Computed values

BSiPN₄ (R3) by optPBE-vdW → calculated direct gap E_g,dir 4.620 eV
ZrCl₄ (I-42m) by rVV10 (remark: without LO-TO splitting) → maximum zone-center phonon frequency (no LO-TO splitting) 391 cm-1
HfZr5Ga3N3 (Cm) by r2SCAN → theoretical density 7.649 g/cm³, average nearest-neighbor distance 2.413 Å, length of lattice vector a 5.612 Å, cell parameter along the b axis 9.720 Å, c lattice constant 7.295 Å, β angle of the conventional unit cell 104.9 °
InGa₂Al₂As₅ (I-4m2) by GFN1-xTB (tight binding) → mean atomic volume 23 Å3/atom